We ran r2SCAN meta-GGA on a neutral zinc vacancy in Zn₂Si₂AsP₃ in C2 (Zn-rich) and found that its E_f is 3.30 eV.
We ran HSE06 hybrid DFT on Ag₂₄CoSb₇O₃₂ in P1 and found that its theoretical E_gap is 0.47 eV.
When YNbN2 in P63/mmc is calculated with r2SCAN meta-GGA, the density ρ is 7.16 g/cc, the ΔE vs. competing phases is 0 meV per atom and the atomization energy per atom is 6.68 eV/atom.
When BaSr₇Zr₈(BO₃)₁₆ in R3̄ is calculated with r2SCAN0, the formation energy from the elements is -3.23 eV/atom.
We ran r2SCAN+rVV10 on the (001) surface of LaScPt in P4/nmm and found that its WF is 2.63 eV.
When the (0 1 0) facet of Cu₂GeSe₂S in Imm2 is calculated with r2SCAN meta-GGA, the surface energy σ is 0.29 J/m2.
When the (2 1 0) facet of Zr₂Cu₂In in P4₂/mnm is calculated with r2SCAN meta-GGA, the surface energy σ is 1.82 J/m2.
When the (0 0 1) facet of Ir₈SiAs₂₃ in Pm is calculated with r2SCAN meta-GGA, the surface energy σ is 1.24 J/m2.